Calculations on the reaction W(CH2)* → W* + CH2* on Si-terminated tetragonal WSi2(112) with optB88-vdW//rev-vdW-DF2 (remark: this method puts whole depositions too far uphill; the surface itself rearranges) yield a reaction energy relative to isolated adsorbed species, without coadsorbate interactions of 0.43 eV.

Calculations on the etch step H(g) → H (on the site's own Si), with the surface's Ge-Si parted (the first reaction of H• near the Si-Ge dimer bond of (*Ge)2(*GeH)SiH) on Si0.5Ge0.5(100)-(2×1), with one H on each dimer atom (at a site where one Si atom starts bonded to H at 1.49, Ge at 2.38, Ge at 2.39, Ge at 2.44 Å, 1.22 nm² cell) with HSE06-D3(BJ)//r2SCAN+rVV10 with a ωB97M-V cluster correction (remark: not checked against measurements; one random arrangement of the alloy) yield a reaction energy referenced to the separated reactants of -1.23 eV.